We ran SevenNet-0 (machine-learned potential) on CaRb2S4Zn2 (C2/m) and found that its polycrystalline shear modulus in the Voigt-Reuss-Hill approximation is 14.08 GPa, its VRH Young's modulus is 36.08 GPa, its VRH Poisson's ratio is 0.281, its polycrystalline longitudinal sound velocity is 3.714 km s⁻¹, its transverse elastic wave velocity in the polycrystal is 2.050 km s⁻¹ and its Debye temperature ΘD from the average sound velocity is 229.9 K.

When Hf2FeSi (I-4m2) is calculated with MACE-MPA-0 (machine-learned potential), the polycrystalline shear modulus in the Voigt-Reuss-Hill approximation is 56.03 GPa, the VRH Young's modulus is 147.7 GPa, the E − E(Cmcm) is -14.39 meV atom⁻¹ and the VRH Poisson's ratio is 0.318.

We ran SevenNet-l3i5 (machine-learned potential) on Mg3WCu12 (P4/mmm) and found that its polycrystalline shear modulus in the Voigt-Reuss-Hill approximation is 36.56 GPa, its VRH Young's modulus is 100.2 GPa, its c11 is 155.8 GPa, its c12 is 117.5 GPa, its c13 is 115.7 GPa and its c33 is 147.1 GPa.

We ran EAM (force field) on AgPt5 (Cmmm) and found that its polycrystalline shear modulus in the Voigt-Reuss-Hill approximation is 63.72 GPa, its VRH Young's modulus is 177.0 GPa, its VRH Poisson's ratio is 0.389, its polycrystalline longitudinal sound velocity is 4.190 km s⁻¹, its transverse elastic wave velocity in the polycrystal is 1.789 km s⁻¹ and its Debye temperature ΘD from the average sound velocity is 243.8 K.

We ran PET-OMat-S (machine-learned potential) on BiLa2Te2Y (Imm2) and found that its polycrystalline shear modulus in the Voigt-Reuss-Hill approximation is 22.46 GPa, its VRH Young's modulus is 59.18 GPa, its VRH Poisson's ratio is 0.318, its polycrystalline longitudinal sound velocity is 3.497 km s⁻¹, its transverse elastic wave velocity in the polycrystal is 1.807 km s⁻¹ and its Debye temperature ΘD from the average sound velocity is 186.9 K.

When La3RhTe2 (I4/mmm) is calculated with PET-OMat-S (machine-learned potential), the polycrystalline shear modulus in the Voigt-Reuss-Hill approximation is 22.51 GPa, the VRH Young's modulus is 58.73 GPa, the c11 is 68.58 GPa, the c12 is 49.14 GPa, the c13 is 26.58 GPa and the c33 is 111.2 GPa.

When CrIrO8Sc2 (Cmmm) is calculated with PET-OMat-S (machine-learned potential), the polycrystalline shear modulus in the Voigt-Reuss-Hill approximation is 78.46 GPa, the VRH Young's modulus is 199.5 GPa, the VRH Poisson's ratio is 0.271, the polycrystalline longitudinal sound velocity is 6.728 km s⁻¹, the transverse elastic wave velocity in the polycrystal is 3.769 km s⁻¹ and the Debye temperature ΘD from the average sound velocity is 552.1 K.

When AgReO4 (silver perrhenate) (I41cd) is calculated with MACE-MPA-0+D3(BJ) (machine-learned potential), the polycrystalline shear modulus in the Voigt-Reuss-Hill approximation is 8.39 GPa, the VRH Young's modulus is 23.15 GPa, the c11 is 46.44 GPa, the c12 is 16.58 GPa, the c13 is 29.99 GPa and the c33 is 49.92 GPa.

We ran PET-OMat-S (machine-learned potential) on BIn4NSb4 (R3m) and found that its polycrystalline shear modulus in the Voigt-Reuss-Hill approximation is 14.88 GPa, its VRH Young's modulus is 40.04 GPa, its c11 is 52.69 GPa, its c12 is 30.66 GPa, its c13 is 35.57 GPa and its c33 is 99.69 GPa.

When Sr2ZnPBi (P21/m) is calculated with DFT-PBEsol, the polycrystalline shear modulus in the Voigt-Reuss-Hill approximation is 19.34 GPa, the VRH Young's modulus is 48.84 GPa, the VRH Poisson's ratio is 0.263, the polycrystalline longitudinal sound velocity is 3.358 km s⁻¹ and the transverse elastic wave velocity in the polycrystal is 1.905 km s⁻¹.

When In3S4 (Cmmm) (in the unit cell of Sc3S4) is calculated with PET-MAD-S 1.6 (machine-learned potential), the polycrystalline shear modulus in the Voigt-Reuss-Hill approximation is 47.53 GPa, the VRH Young's modulus is 122.2 GPa, the VRH Poisson's ratio is 0.286, the polycrystalline longitudinal sound velocity is 5.331 km s⁻¹, the transverse elastic wave velocity in the polycrystal is 2.918 km s⁻¹ and the Debye temperature ΘD from the average sound velocity is 356.3 K.

When PuZn2 (Fd-3m) is calculated with PET-OMat-S (machine-learned potential), the polycrystalline shear modulus in the Voigt-Reuss-Hill approximation is 26.76 GPa, the VRH Young's modulus is 69.38 GPa, the c11 is 108.6 GPa, the c12 is 30.78 GPa, the c44 is 20.75 GPa and the VRH Poisson's ratio is 0.296.

We ran PET-OMat-S (machine-learned potential) on NaSnH (P21/m) and found that its polycrystalline shear modulus in the Voigt-Reuss-Hill approximation is 10.72 GPa, its VRH Young's modulus is 26.87 GPa, its VRH Poisson's ratio is 0.253, its polycrystalline longitudinal sound velocity is 3.018 km s⁻¹, its transverse elastic wave velocity in the polycrystal is 1.735 km s⁻¹ and its Debye temperature ΘD from the average sound velocity is 204.2 K.

We ran SevenNet-l3i5 (machine-learned potential) on AlBGa4P4Sb2 (Cm) and found that its polycrystalline shear modulus in the Voigt-Reuss-Hill approximation is 31.84 GPa, its VRH Young's modulus is 81.28 GPa, its VRH Poisson's ratio is 0.277, its HV (empirical estimate) is 4.808 GPa, its polycrystalline longitudinal sound velocity is 4.825 km s⁻¹ and its transverse elastic wave velocity in the polycrystal is 2.682 km s⁻¹.

We ran EAM (force field) on AgFePt6 (I4/mmm) and found that its polycrystalline shear modulus in the Voigt-Reuss-Hill approximation is 76.33 GPa, its VRH Young's modulus is 209.6 GPa, its highest zone-center phonon frequency of the computed cell is 207.0 1/cm, its VRH Poisson's ratio is 0.373, its polycrystalline longitudinal sound velocity is 4.439 km s⁻¹ and its transverse elastic wave velocity in the polycrystal is 1.998 km s⁻¹.

We ran EAM (force field) on FePd8 (I4/mmm) and found that its polycrystalline shear modulus in the Voigt-Reuss-Hill approximation is 53.98 GPa, its VRH Young's modulus is 148.4 GPa, its c11 is 285.8 GPa, its c12 is 129.7 GPa, its c13 is 177.2 GPa and its c33 is 240.5 GPa.

When Ag3Au5Zr4 (I4mm) is calculated with MACE-MPA-0 (machine-learned potential), the polycrystalline shear modulus in the Voigt-Reuss-Hill approximation is 27.14 GPa, the VRH Young's modulus is 75.19 GPa, the c11 is 176.8 GPa, the c12 is 50.87 GPa, the c13 is 96.81 GPa and the c33 is 142.2 GPa.

When La3Ag3Bi4 (I-43d) is calculated with MACE-MPA-0 (machine-learned potential), the polycrystalline shear modulus in the Voigt-Reuss-Hill approximation is 28.85 GPa, the VRH Young's modulus is 73.51 GPa, the c11 is 90.05 GPa, the c12 is 36.29 GPa, the c44 is 30.24 GPa and the VRH Poisson's ratio is 0.274.

We ran MACE-MPA-0 (machine-learned potential) on AgAlTe2 (silver aluminum telluride) (Amm2) and found that its polycrystalline shear modulus in the Voigt-Reuss-Hill approximation is 8.76 GPa, its VRH Young's modulus is 24.14 GPa, its highest zone-center phonon frequency of the computed cell is 304.3 1/cm, its energy relative to the ordered I-42d structure is 93.45 meV atom⁻¹, its VRH Poisson's ratio is 0.377 and its polycrystalline longitudinal sound velocity is 2.970 km s⁻¹.

We ran SevenNet-0 (machine-learned potential) on Sb4Ta2O11 (P-1) and found that its polycrystalline shear modulus in the Voigt-Reuss-Hill approximation is 28.51 GPa, its VRH Young's modulus is 69.89 GPa, its VRH Poisson's ratio is 0.226, its polycrystalline longitudinal sound velocity is 3.513 km s⁻¹, its transverse elastic wave velocity in the polycrystal is 2.091 km s⁻¹ and its Debye temperature ΘD from the average sound velocity is 277.3 K.

We ran MACE-MPA-0 (machine-learned potential) on Pb5Cd2Se2Te5 (R3m) and found that its polycrystalline shear modulus in the Voigt-Reuss-Hill approximation is 11.42 GPa, its VRH Young's modulus is 31.42 GPa, its c11 is 54.85 GPa, its c12 is 38.98 GPa, its c13 is 31.86 GPa and its c33 is 62.37 GPa.

When Be2STe (Pmc21) is calculated with MACE-MPA-0 (machine-learned potential), the polycrystalline shear modulus in the Voigt-Reuss-Hill approximation is 43.18 GPa, the VRH Young's modulus is 108.4 GPa, the VRH Poisson's ratio is 0.256, the polycrystalline longitudinal sound velocity is 5.817 km s⁻¹, the transverse elastic wave velocity in the polycrystal is 3.334 km s⁻¹ and the Debye temperature ΘD from the average sound velocity is 413.3 K.

We ran SevenNet-l3i5 (machine-learned potential) on AuNb6Ni (Pm-3) and found that its polycrystalline shear modulus in the Voigt-Reuss-Hill approximation is 46.99 GPa, its VRH Young's modulus is 130.2 GPa, its c11 is 291.9 GPa, its c12 is 139.0 GPa, its c44 is 33.55 GPa and its VRH Poisson's ratio is 0.386.

When CdN2Zr (P3m1) is calculated with PET-MAD-S 1.6 (machine-learned potential), the polycrystalline shear modulus in the Voigt-Reuss-Hill approximation is 48.28 GPa, the VRH Young's modulus is 132.1 GPa, the c11 is 306.3 GPa, the c12 is 105.1 GPa, the c13 is 90.98 GPa and the c33 is 310.9 GPa.

When AlCoCu (F-43m) is calculated with EAM (force field), the polycrystalline shear modulus in the Voigt-Reuss-Hill approximation is 4.52 GPa, the VRH Young's modulus is 13.38 GPa, the c11 is 126.8 GPa, the c12 is 106.6 GPa, the c44 is 2.45 GPa and the VRH Poisson's ratio is 0.480.

We ran SevenNet-0 (machine-learned potential) on AcMnTeO6 (P-31m) (remark: not the ground state) and found that its polycrystalline shear modulus in the Voigt-Reuss-Hill approximation is 28.88 GPa, its VRH Young's modulus is 78.13 GPa, its highest zone-center phonon frequency of the computed cell is 580.2 1/cm, its energy relative to the ordered P312 structure is 174.2 meV atom⁻¹, its VRH Poisson's ratio is 0.353 and its polycrystalline longitudinal sound velocity is 4.513 km s⁻¹.

When HfN (hafnium nitride) (P63/mmc) (relaxed from P63/mmc) is calculated with MACE-MPA-0 (machine-learned potential), the polycrystalline shear modulus in the Voigt-Reuss-Hill approximation is 147.3 GPa, the VRH Young's modulus is 374.0 GPa, the c11 is 478.3 GPa, the c12 is 166.5 GPa, the c13 is 153.8 GPa and the c33 is 534.2 GPa. Measurements on HfN (Fm-3m) find a Young's modulus of 420 GPa (ceramic, 298 K, 5% porosity). Measurements on HfN (cubic, Fm-3m) find a shear modulus of 202 GPa.

When GaSe2Te2TlZn (C2) is calculated with PET-OMat-S (machine-learned potential), the polycrystalline shear modulus in the Voigt-Reuss-Hill approximation is 15.50 GPa, the VRH Young's modulus is 38.87 GPa, the VRH Poisson's ratio is 0.254, the polycrystalline longitudinal sound velocity is 2.859 km s⁻¹, the transverse elastic wave velocity in the polycrystal is 1.641 km s⁻¹ and the Debye temperature ΘD from the average sound velocity is 172.7 K.

When INiO6Rb (P312) is calculated with DFT-PBEsol, the polycrystalline shear modulus in the Voigt-Reuss-Hill approximation is 28.56 GPa, the VRH Young's modulus is 73.54 GPa, the c11 is 163.3 GPa, the c12 is 65.73 GPa and the c13 is 20.90 GPa.

We ran PET-OMat-S (machine-learned potential) on Al2Fe3Ge (P-3m1) and found that its polycrystalline shear modulus in the Voigt-Reuss-Hill approximation is 90.38 GPa, its VRH Young's modulus is 230.9 GPa, its c11 is 312.4 GPa, its c12 is 114.0 GPa, its c13 is 92.96 GPa and its c33 is 332.8 GPa.

When Ca5Cd2 (C2/c) is calculated with MACE-MPA-0 (machine-learned potential) (remark: doubtful: it relaxed to a cell whose proportions differ from the given one's by over 8%), the polycrystalline shear modulus in the Voigt-Reuss-Hill approximation is 6.28 GPa, the VRH Young's modulus is 17.07 GPa, the VRH Poisson's ratio is 0.358, the polycrystalline longitudinal sound velocity is 3.156 km s⁻¹, the transverse elastic wave velocity in the polycrystal is 1.482 km s⁻¹ and the Debye temperature ΘD from the average sound velocity is 151.4 K.

When Ti4Ag3AuGa8 (I4/mmm) is calculated with MACE-MPA-0 (machine-learned potential), the polycrystalline shear modulus in the Voigt-Reuss-Hill approximation is 50.90 GPa, the VRH Young's modulus is 131.8 GPa, the c11 is 156.8 GPa, the c12 is 67.88 GPa, the c13 is 87.18 GPa and the c33 is 170.3 GPa.